1. SiAsH (space group Pm): r²SCAN+rVV10 shifted to the HSE06 gap n(589 nm) nearly ⊥ bc 2.62, refractive index at 589 nm for light polarized along b 3.05, refractive index (589 nm, 3° from c) 3.07
2. Hg2SbF5 (space group P1): r²SCAN+rVV10 shifted to the HSE06 gap n(589 nm) at 32° from the a axis 1.85, index of refraction at 45° to the b-axis for a wavelength of 589 nm 1.89, index of refraction at 48° to the b-axis for a wavelength of 589 nm 2.71